1. rhombohedral C2Hf5N3 (R-3m): PET-OMAD-S (machine-learned potential) (remark: without LO-TO splitting) top optical phonon 633 cm⁻¹
2. ordered PtGe0.5Si0.5, film with its surfaces parallel to the (100) planes, ~8 Å thick ({110} of the parent tetragonal lattice): PBE work function 4.92 eV
3. rhombohedral PbSnTe2 (R-3m), (11-20) surface plane, film thickness 8.9 Å: HSE06@PBE theoretical band gap 0.92 eV
4. Cd5S4Se (R3m), neutral O interstitial, 30-atom cell, from the pure elements: r2SCAN defect formation energy 0.13 eV
5. orthorhombic Cs3F2H (Immm): LDA theoretical band gap 2.98 eV
6. HfSe2, Ti dopant on a Hf site in a sheet, sublattice concentration 1/12: SevenNet-0 (machine-learned potential) substitution energy 0.76 eV
7. monoclinic Au5Li2 (C2/m), (1 0 0) surface plane, film thickness 9.4 Å: PBE+rVV10L work function 4.11 eV
8. trigonal GaIn3SSe3 (P3m1): PBE+D3(BJ) lattice constant a 3.921 Å, lattice constant c 16.28 Å